Relaxed structures from a DFT study of these cases:
- a Si dangling bond (backed by two Si and one O) with added OH near the interface of HfSiO4 on Si(001)
- a Si dangling bond (backed by two Si and one O) near the interface of HfSiO4 on Si(001)

They can include metastable forms and reference structures, such as a clean host or a free molecule. Learned potentials proposed many of the starting structures, and made any amorphous part.

A periodic cell (H4Hf19O89Si123), relaxed in r2SCAN:
235
Lattice="10.8885 0 0 0 10.8885 0 -1.2979 0.0441 32.6726" pbc="T T T"
O 9.265 1.442 0.13
O 1.276 3.929 0.108
O 3.605 6.836 0.061
Si 4.826 5.786 0.44
Si 5.628 10.265 0.434
Si 0.294 5.21 0.463
Si 8.122 2.509 0.631
Si 7.444 8.677 0.614
Si 10.379 0.367 0.673
Si 2.552 7.938 0.713
Si 2.35 2.922 0.848
Si 9.352 4.187 1.728
Si 6.49 1.256 1.764
Si 6.47 6.888 1.778
Si 3.848 9.543 1.843
Si 9.209 9.591 1.869
Si 1.063 1.421 2.046
Si 3.867 4.226 1.993
Si 1.118 6.74 2.062
Si 7.907 5.502 3.079
Si 2.483 0.006 3.233
Si 5.216 2.709 3.169
Si 10.571 8.191 3.217
Si 7.872 0.044 3.273
Si 10.599 2.857 3.29
Si 5.136 8.165 3.268
Si 2.506 5.484 3.436
Si 6.59 4.105 4.507
Si 3.821 1.399 4.579
Si 9.24 1.439 4.603
Si 9.204 6.833 4.561
Si 1.096 9.538 4.573
Si 6.513 9.547 4.611
Si 1.087 4.116 4.697
Si 3.845 6.868 4.722
Si 10.626 0.045 5.919
Si 5.234 5.445 5.947
Si 5.16 0.037 5.958
Si 2.457 2.723 5.986
Si 7.899 2.785 5.961
Si 10.582 5.505 5.966
Si 2.436 8.225 6.004
Si 7.874 8.182 5.961
Si 1.086 1.369 7.341
Si 6.532 1.406 7.301
Si 3.835 4.108 7.301
Si 9.252 4.13 7.344
Si 1.064 6.851 7.324
Si 9.261 9.565 7.28
Si 6.544 6.816 7.351
Si 3.803 9.584 7.354
Si 7.893 0.027 8.641
Si 2.453 5.477 8.641
Si 2.442 0.034 8.726
Si -0.274 2.752 8.69
Si 5.183 2.759 8.669
Si 7.901 5.471 8.727
Si -0.284 8.216 8.67
Si 5.163 8.191 8.694
Si 3.835 1.415 10.038
Si 9.223 1.381 10.028
Si 1.116 4.124 10.025
Si 3.779 6.827 10.044
Si 6.552 9.56 10.036
Si 6.517 4.103 10.069
Si 9.263 6.864 10.051
Si 1.071 9.538 10.061
Si -0.312 0.015 11.38
Si 5.192 0.046 11.386
Si 7.856 2.709 11.421
Si 2.502 2.792 11.39
Si -0.244 5.498 11.373
Si 5.145 5.48 11.409
Si 2.426 8.175 11.433
Si 7.894 8.2 11.425
Si 1.11 1.387 12.631
Si 9.253 4.124 12.663
Si 3.837 9.566 12.72
Si 6.494 1.363 12.849
Si 3.835 4.131 12.833
Si 1.075 6.813 12.828
Si 6.499 6.84 12.767
Si 9.237 9.567 12.805
Si -0.224 2.763 13.929
Si 2.444 0.048 14.006
Si 7.857 5.407 14.043
Si 5.172 8.253 14.143
Si 5.156 2.752 14.244
Si 2.471 5.482 14.209
Si -0.317 8.181 14.169
Si 7.853 10.872 14.214
Si 9.323 1.457 15.295
Si 1.057 4.042 15.422
Si 9.089 6.828 15.434
Si 1.155 9.572 15.406
Si 3.668 1.385 15.51
Si 6.607 4.081 15.577
Si 3.859 6.878 15.552
Si 6.524 9.502 15.689
Si -0.127 0.202 16.61
Si -0.499 5.306 16.584
Si 5.626 5.88 16.716
Si 8.36 2.972 16.796
Si 2.736 8.53 16.826
Si 4.896 10.793 16.827
Si 2.014 2.451 16.893
Si 7.322 7.549 16.888
O 9.362 4.207 17.255
O 0.899 1.28 17.384
O 3.849 9.641 17.529
H 9.979 10.34 17.622
O 0.322 6.187 17.672
O 5.35 0.822 18.114
O 8.2 2.041 18.096
H 5.253 5.527 18.108
O 2.069 8.211 18.288
O 2.375 2.989 18.376
O 7.622 7.54 18.502
Hf 0.569 7.17 19.313
O 3.135 0.641 19.617
Si 4.767 0.998 19.607
O -0.329 0.45 19.837
O 9.896 8.563 19.771
Hf 3.181 9.414 19.895
Hf 8.821 1.719 19.956
Hf 1.5 2.093 19.976
O 9.798 5.884 20.003
O -0.132 3.258 20.142
O 4.139 7.73 20.1
O 5.074 2.444 20.232
O 4.314 5.043 20.247
O 7.491 0.383 20.298
O 1.927 6.249 20.325
O 1.254 9.215 20.342
O 8.305 3.636 20.442
Hf 8.228 7.287 20.366
Si -0.247 9.842 20.508
O 5.182 10.533 20.471
Si 9.696 4.386 20.715
Si 3.497 6.364 20.737
Si 4.222 3.616 21.005
O 2.682 3.164 21.094
O 7.58 8.984 21.272
Si 6.603 10.358 21.439
O 7.029 6.219 21.653
O 1.367 0.943 21.888
O 9.317 1.656 22.104
O 3.15 9.756 22.055
O -0.646 9.9 22.069
O 9.937 4.726 22.291
O 3.599 6.557 22.319
O 9.278 7.356 22.349
O 4.884 3.879 22.496
O 6.895 0.566 22.65
O 5.716 9.239 22.606
Si 2.646 0.29 22.717
O 3.817 1.346 22.917
Si 8.003 1.664 23.12
Si 9.642 6.028 23.22
Hf 7.325 7.998 23.195
Hf -0.202 0.39 23.315
Hf 6.537 5.035 23.323
Hf 4.109 8.183 23.32
O 7.326 3.11 23.361
O 5.717 6.958 23.897
O 2.051 7.988 24.009
O 8.231 5.895 24.055
O 1.834 10.897 24.109
Hf 4.552 2.681 24.189
O 0.026 6.168 24.182
O 8.885 0.985 24.349
O 7.815 9.133 24.662
Si 1.329 6.806 24.871
O 5.676 1.319 24.998
O -0.253 10.008 24.95
O 5.605 4.379 25.164
O 2.435 5.657 25.197
O 3.947 9.18 25.164
O 2.993 3.103 25.326
Hf 1.722 9.417 25.726
Hf 8.845 10.308 25.796
Si 2.516 4.385 26.197
O 0.955 7.658 26.199
Si 5.899 1.094 26.56
Si 4.51 9.255 26.687
O 7.429 0.668 26.908
O 9.809 1.159 26.94
O 1.056 4.278 26.921
O 5.053 10.719 27.036
O 5.625 8.147 27.073
Hf 5.7 4.416 27.203
O 1.141 10.56 27.25
O 5.622 2.487 27.298
O 3.578 4.603 27.436
O 8.953 9.153 27.403
O 3.14 9.111 27.522
O 7.615 4.715 27.728
Si 0.173 0.75 27.82
O 1.129 1.991 28.336
Si 5.765 7.646 28.636
Hf 8.375 1.088 28.672
O 5.164 6.133 28.66
Hf 0.59 4.067 28.763
O 9.556 3.197 28.869
Si 8.443 8.875 28.902
O 3.606 0.844 29.002
Si 8.64 4.594 28.974
O -0.925 5.6 29.043
O 7.351 7.668 29.009
O -0.634 0.319 29.194
Si 2.337 1.653 29.48
O 5.246 3.795 29.55
O 7.815 10.254 29.462
O 1.613 5.674 29.636
O 4.864 8.564 29.592
Hf 3.669 5.024 29.692
Hf 3.3 9.786 29.665
O 7.166 2.066 29.801
O 2.417 3.261 29.837
O -1.111 8.488 29.815
O 1.593 8.687 29.926
O 7.722 4.549 30.321
O 1.63 0.499 30.401
Si 6.547 3.399 30.433
Hf 0.185 6.993 30.378
Hf 0.165 10.05 30.705
O 3.933 5.321 31.604
O 3.851 10.273 31.556
O -0.914 6.058 31.718
H 6.572 8.315 31.918
O 6.114 3.2 31.971
O -0.996 10.823 32.037
O 0.378 8.415 32.061
H 2.806 2.625 32.205
O 1.992 2.163 32.428

A periodic cell (H4Hf19O89Si123), relaxed in r2SCAN:
235
Lattice="10.8885 0 0 0 10.8885 0 -1.2979 0.0441 32.6726" pbc="T T T"
O 9.264 1.442 0.137
O 1.29 3.91 0.105
O 3.6 6.842 0.062
Si 4.828 5.795 0.44
Si 5.621 10.28 0.446
Si 0.306 5.188 0.468
Si 8.12 2.513 0.634
Si 7.436 8.687 0.621
Si 10.374 0.374 0.699
Si 2.548 7.941 0.717
Si 2.367 2.913 0.867
Si 9.352 4.186 1.736
Si 6.482 1.268 1.765
Si 6.465 6.898 1.785
Si 3.84 9.55 1.85
Si 9.201 9.597 1.882
Si 3.873 4.237 1.991
Si 1.051 1.435 2.072
Si 1.114 6.738 2.062
Si 7.906 5.509 3.082
Si 2.474 0.012 3.244
Si 5.213 2.719 3.171
Si 10.567 8.191 3.221
Si 7.863 0.056 3.279
Si 10.587 2.865 3.311
Si 5.13 8.172 3.276
Si 2.51 5.488 3.437
Si 6.587 4.11 4.512
Si 3.819 1.408 4.583
Si 9.23 1.444 4.616
Si 9.2 6.837 4.567
Si 1.091 9.539 4.579
Si 6.508 9.556 4.618
Si 1.086 4.127 4.703
Si 3.839 6.875 4.729
Si 10.621 0.049 5.925
Si 5.155 0.045 5.965
Si 2.453 2.729 5.991
Si 7.892 2.792 5.972
Si 5.231 5.452 5.951
Si 10.579 5.512 5.973
Si 2.431 8.23 6.012
Si 7.869 8.189 5.965
Si 1.082 1.375 7.345
Si 6.525 1.413 7.309
Si 3.832 4.115 7.306
Si 1.06 6.856 7.333
Si 9.256 9.57 7.286
Si 9.249 4.136 7.351
Si 6.54 6.822 7.356
Si 3.799 9.591 7.36
Si 7.889 0.033 8.646
Si 2.449 5.483 8.647
Si 2.438 0.041 8.731
Si -0.277 2.757 8.695
Si 5.177 2.766 8.677
Si 7.897 5.478 8.732
Si -0.289 8.222 8.676
Si 5.159 8.197 8.699
Si 3.831 1.421 10.045
Si 9.22 1.387 10.033
Si 1.113 4.129 10.03
Si 3.776 6.833 10.049
Si 6.548 9.566 10.041
Si 6.514 4.11 10.075
Si 9.259 6.87 10.057
Si 1.067 9.545 10.067
Si -0.316 0.021 11.385
Si 5.189 0.052 11.391
Si 7.852 2.715 11.425
Si 2.498 2.798 11.396
Si -0.248 5.503 11.378
Si 5.142 5.486 11.415
Si 2.423 8.181 11.438
Si 7.89 8.206 11.431
Si 1.106 1.393 12.636
Si 9.25 4.13 12.668
Si 3.833 9.571 12.725
Si 3.832 4.137 12.838
Si 1.071 6.819 12.833
Si 6.496 6.846 12.772
Si 9.234 9.573 12.81
Si 6.491 1.369 12.854
Si -0.228 2.769 13.934
Si 2.441 0.054 14.01
Si 7.854 5.413 14.048
Si 5.169 8.259 14.148
Si 5.153 2.758 14.249
Si 2.468 5.488 14.213
Si -0.321 8.187 14.174
Si 7.85 10.878 14.22
Si 9.32 1.463 15.301
Si 1.054 4.047 15.426
Si 9.087 6.834 15.439
Si 1.152 9.579 15.41
Si 3.666 1.391 15.513
Si 6.604 4.087 15.582
Si 3.856 6.883 15.556
Si 6.521 9.508 15.693
Si -0.129 0.209 16.616
Si -0.502 5.311 16.589
Si 5.623 5.886 16.72
Si 8.357 2.978 16.8
Si 2.734 8.535 16.829
Si 4.894 10.798 16.831
Si 2.012 2.457 16.896
Si 7.319 7.555 16.891
O 9.359 4.213 17.26
O 0.898 1.287 17.391
O 3.846 9.647 17.534
H 9.977 10.346 17.628
O 0.32 6.191 17.677
O 5.349 0.828 18.117
O 8.196 2.048 18.101
H 5.251 5.533 18.112
O 2.066 8.216 18.291
O 2.375 2.996 18.379
O 7.619 7.545 18.506
Hf 0.568 7.174 19.317
O 3.134 0.646 19.621
Si 4.766 1.003 19.611
O -0.332 0.455 19.84
O 9.895 8.567 19.775
Hf 3.18 9.418 19.893
Hf 8.82 1.725 19.958
Hf 1.499 2.098 19.975
O 9.796 5.888 20.007
O -0.134 3.262 20.144
O 4.139 7.734 20.097
O 5.073 2.449 20.236
O 4.313 5.047 20.25
O 7.491 0.388 20.302
O 1.927 6.255 20.329
O 1.253 9.221 20.345
O 8.303 3.641 20.448
Hf 8.227 7.291 20.368
Si -0.248 9.847 20.511
O 5.182 10.537 20.474
Si 9.695 4.39 20.719
Si 3.498 6.37 20.738
Si 4.22 3.621 21.008
O 2.68 3.168 21.095
O 7.58 8.988 21.275
Si 6.602 10.362 21.441
O 7.027 6.225 21.658
O 1.366 0.948 21.889
O 9.315 1.662 22.109
O 3.15 9.76 22.056
O -0.647 9.905 22.072
O 9.939 4.73 22.294
O 3.603 6.566 22.32
O 9.276 7.36 22.352
O 4.883 3.883 22.499
O 5.716 9.242 22.608
Si 2.646 0.294 22.716
O 6.893 0.568 22.654
O 3.818 1.349 22.917
Si 8 1.666 23.123
Si 9.642 6.032 23.223
Hf 7.324 8 23.196
Hf -0.201 0.396 23.316
Hf 6.533 5.04 23.326
Hf 4.11 8.19 23.324
O 7.314 3.107 23.37
O 5.717 6.962 23.902
O 2.054 7.995 24.011
O 8.231 5.895 24.057
O 1.834 10.901 24.107
Hf 4.562 2.678 24.191
O 0.026 6.175 24.184
O 8.883 0.988 24.352
O 7.814 9.133 24.666
Si 1.33 6.812 24.872
O 5.665 1.301 25.011
O -0.253 10.012 24.952
O 5.607 4.38 25.167
O 2.439 5.664 25.192
O 3.951 9.194 25.171
O 3 3.109 25.321
Hf 1.726 9.422 25.721
Hf 8.843 10.312 25.794
Si 2.523 4.392 26.192
O 0.957 7.665 26.199
Si 5.893 1.091 26.574
Si 4.512 9.258 26.695
O 7.426 0.666 26.917
O 9.809 1.168 26.936
O 1.059 4.284 26.91
O 5.64 8.159 27.073
O 5.041 10.724 27.073
Hf 5.697 4.418 27.207
O 1.17 10.596 27.227
O 5.614 2.487 27.304
O 3.581 4.614 27.432
O 8.967 9.161 27.404
O 3.147 9.093 27.534
O 7.616 4.72 27.722
Si 0.181 0.762 27.805
O 1.114 2.006 28.351
Si 5.786 7.642 28.629
Hf 8.385 1.095 28.671
O 5.174 6.137 28.652
Hf 0.591 4.096 28.753
O 9.56 3.21 28.865
Si 8.457 8.883 28.901
O 3.527 0.829 29.034
Si 8.639 4.603 28.97
O -0.93 5.616 29.043
O 7.371 7.669 29.003
O -0.615 0.304 29.177
Si 2.302 1.695 29.518
O 7.829 10.26 29.466
O 5.245 3.801 29.55
O 1.613 5.712 29.629
O 4.898 8.561 29.6
Hf 3.673 5.034 29.706
Hf 3.34 9.769 29.67
O 7.17 2.075 29.791
O 2.398 3.306 29.823
O -1.101 8.498 29.822
O 1.607 8.769 29.931
O 7.721 4.559 30.315
Si 6.549 3.406 30.432
Hf 0.176 6.994 30.395
O 1.549 0.667 30.558
Hf 0.157 10.07 30.716
O 3.959 5.378 31.596
O 3.824 10.288 31.567
O -0.906 6.041 31.721
H 6.567 8.325 31.926
H 1.835 1.447 32.002
O 6.131 3.211 31.971
O 0.379 8.415 32.054
O -0.996 10.82 32.063
O 2.12 2.202 32.545

A periodic cell (H4Hf19O89Si123), relaxed in HSE06:
235
Lattice="10.8885 0 0 0 10.8885 0 -1.2979 0.0441 32.6726" pbc="T T T"
O 1.274 3.905 0.144
O 3.604 6.837 0.093
O 9.268 1.432 0.163
Si 0.297 5.187 0.493
Si 4.828 5.789 0.455
Si 5.617 10.271 0.467
Si 8.124 2.503 0.645
Si 10.374 0.362 0.721
Si 2.548 7.933 0.732
Si 7.43 8.685 0.653
Si 2.357 2.913 0.894
Si 6.482 1.261 1.776
Si 9.348 4.18 1.753
Si 6.462 6.89 1.804
Si 3.838 9.541 1.869
Si 9.196 9.594 1.908
Si 3.871 4.233 2.007
Si 1.047 1.427 2.094
Si 1.112 6.736 2.08
Si 7.904 5.503 3.096
Si 5.213 2.713 3.181
Si 10.564 8.187 3.237
Si 2.475 0.005 3.26
Si 7.859 0.054 3.294
Si 10.583 2.86 3.325
Si 5.129 8.165 3.29
Si 2.509 5.485 3.45
Si 6.586 4.103 4.52
Si 3.82 1.403 4.591
Si 9.227 1.441 4.628
Si 9.199 6.831 4.578
Si 1.09 9.534 4.591
Si 6.506 9.55 4.627
Si 1.086 4.122 4.712
Si 3.837 6.87 4.742
Si 10.62 0.045 5.929
Si 5.154 0.04 5.971
Si 2.453 2.724 5.995
Si 7.89 2.789 5.979
Si 5.231 5.445 5.956
Si 10.579 5.507 5.979
Si 2.43 8.226 6.021
Si 7.868 8.183 5.97
Si 1.082 1.37 7.346
Si 6.525 1.407 7.312
Si 3.832 4.109 7.307
Si 1.06 6.851 7.336
Si 9.257 9.565 7.287
Si 9.249 4.132 7.354
Si 6.54 6.816 7.358
Si 3.798 9.586 7.363
Si 7.89 0.028 8.643
Si 2.45 5.478 8.644
Si 2.437 0.037 8.73
Si -0.277 2.752 8.692
Si 5.177 2.761 8.674
Si 7.897 5.473 8.731
Si -0.289 8.218 8.674
Si 5.159 8.192 8.696
Si 3.83 1.417 10.039
Si 9.221 1.381 10.027
Si 1.115 4.123 10.023
Si 3.776 6.828 10.043
Si 6.55 9.56 10.034
Si 6.514 4.104 10.07
Si 9.26 6.865 10.051
Si 1.068 9.54 10.062
Si -0.315 0.016 11.376
Si 5.19 0.047 11.378
Si 7.853 2.709 11.416
Si 2.499 2.794 11.387
Si -0.246 5.497 11.364
Si 5.143 5.481 11.404
Si 2.425 8.176 11.428
Si 7.891 8.201 11.42
Si 1.107 1.389 12.624
Si 9.252 4.125 12.651
Si 3.837 9.567 12.709
Si 6.49 1.363 12.84
Si 3.835 4.133 12.825
Si 1.073 6.811 12.816
Si 6.498 6.841 12.757
Si 9.234 9.568 12.796
Si -0.229 2.766 13.916
Si 2.448 0.05 13.991
Si 7.856 5.408 14.028
Si -0.319 8.179 14.15
Si 5.173 8.255 14.129
Si 5.157 2.754 14.231
Si 2.472 5.484 14.195
Si 7.846 10.869 14.202
Si 9.315 1.456 15.276
Si 1.057 4.044 15.404
Si 9.088 6.829 15.415
Si 1.157 9.568 15.377
Si 3.671 1.388 15.493
Si 3.863 6.882 15.531
Si 6.611 4.082 15.559
Si 6.521 9.498 15.676
Si -0.127 0.197 16.572
Si -0.5 5.307 16.562
Si 5.63 5.884 16.69
Si 8.361 2.972 16.78
Si 2.739 8.534 16.805
Si 4.894 10.793 16.814
Si 2.009 2.445 16.868
Si 7.327 7.548 16.872
O 9.363 4.207 17.221
O 0.903 1.269 17.331
O 3.843 9.648 17.511
H 9.99 10.339 17.595
O 0.309 6.186 17.658
O 5.348 0.815 18.105
O 8.206 2.059 18.091
H 5.249 5.525 18.077
O 2.074 8.21 18.264
O 2.356 2.973 18.355
O 7.636 7.537 18.484
Hf 0.582 7.168 19.291
O 3.148 0.647 19.617
Si 4.778 1.001 19.6
O -0.331 0.45 19.824
O 9.912 8.559 19.762
Hf 8.825 1.726 19.948
Hf 3.191 9.418 19.877
Hf 1.517 2.105 19.977
O 9.81 5.885 20.002
O -0.124 3.257 20.146
O 4.146 7.735 20.069
O 5.081 2.45 20.219
O 4.332 5.051 20.246
O 7.493 0.394 20.299
O 1.945 6.256 20.302
O 1.265 9.222 20.315
O 8.322 3.641 20.444
Hf 8.24 7.29 20.35
Si -0.234 9.843 20.491
O 5.191 10.539 20.466
Si 9.711 4.39 20.713
Si 3.51 6.376 20.718
Si 4.239 3.624 20.998
O 2.701 3.176 21.083
O 7.584 8.985 21.259
Si 6.612 10.361 21.431
O 7.049 6.229 21.654
O 1.376 0.95 21.88
O 3.159 9.762 22.046
O 9.319 1.652 22.102
O -0.625 9.902 22.05
O 9.954 4.733 22.286
O 3.611 6.59 22.296
O 9.284 7.359 22.339
O 4.9 3.878 22.49
O 6.907 0.557 22.65
O 5.728 9.24 22.599
Si 2.651 0.292 22.706
O 3.812 1.351 22.924
Si 8.009 1.658 23.117
Si 9.653 6.034 23.21
Hf 7.336 7.997 23.179
Hf -0.197 0.388 23.302
Hf 6.553 5.034 23.318
Hf 4.123 8.192 23.323
O 7.326 3.097 23.362
O 5.729 6.957 23.882
O 8.246 5.893 24.044
O 2.073 7.986 24.019
O 1.831 10.891 24.088
Hf 4.563 2.682 24.189
O 0.037 6.18 24.167
O 8.894 0.981 24.343
O 7.838 9.115 24.659
Si 1.333 6.81 24.872
O -0.251 10.017 24.942
O 5.66 1.309 25.015
O 5.621 4.376 25.159
O 2.431 5.661 25.205
O 3.949 9.194 25.178
O 3.007 3.118 25.32
Hf 1.722 9.423 25.712
Hf 8.845 10.303 25.79
Si 2.527 4.389 26.2
O 0.949 7.669 26.186
Si 5.894 1.091 26.573
Si 4.501 9.266 26.703
O 7.422 0.652 26.914
O 9.801 1.159 26.949
O 1.071 4.269 26.922
O 5.623 8.164 27.082
O 5.034 10.732 27.071
Hf 5.703 4.417 27.204
O 1.166 10.609 27.206
O 5.631 2.488 27.303
O 3.59 4.61 27.433
O 8.968 9.164 27.41
O 3.139 9.105 27.54
O 7.619 4.717 27.728
Si 0.177 0.755 27.81
O 1.104 1.995 28.369
Si 5.777 7.639 28.632
Hf 8.384 1.084 28.671
O 5.172 6.132 28.652
Hf 0.588 4.087 28.76
O 9.559 3.203 28.864
Si 8.456 8.879 28.904
Si 8.638 4.59 28.974
O 7.361 7.676 28.998
O 3.51 0.816 29.061
O -0.931 5.599 29.058
O -0.614 0.29 29.179
Si 2.287 1.685 29.536
O 7.834 10.254 29.471
O 5.251 3.801 29.564
O 1.606 5.7 29.644
O 4.886 8.546 29.607
Hf 3.674 5.022 29.72
Hf 3.338 9.76 29.693
O 7.173 2.07 29.789
O 2.394 3.297 29.824
O -1.108 8.485 29.83
O 1.597 8.776 29.942
O 7.724 4.545 30.318
Si 6.555 3.394 30.438
Hf 0.165 6.981 30.412
O 1.533 0.67 30.581
Hf 0.145 10.062 30.731
O 3.948 5.374 31.609
O 3.824 10.272 31.589
O -0.907 6.032 31.744
H 1.809 1.467 32.008
O 6.147 3.196 31.976
H 6.563 8.326 31.96
O 0.387 8.401 32.062
O -0.999 10.799 32.091
O 2.097 2.21 32.56
